First-principles data

Within r²SCAN, PbS2 (lead sulfide) (space group Fm-3m) is found to have a volume of 25.4 Å³ per atom.